With GGA-PBE, we obtain for ZnZr2NiIn in Cmmm (at 5 GPa) an a of 10.12 angstrom, a lattice constant b of 10.25 angstrom, a c-axis lattice parameter of 3.413 angstrom, a volumetric mass density of 7.904 g cm⁻³, a ⟨dNN⟩ of 2.606 angstrom and a shortest center-to-vertex distance in the Zr coordination polyhedron of 2.570 angstrom.